According to PBEsol, BaO₄PtTl₂ [I4̄m2] has a cell volume per atom of 17.2 Å³/atom.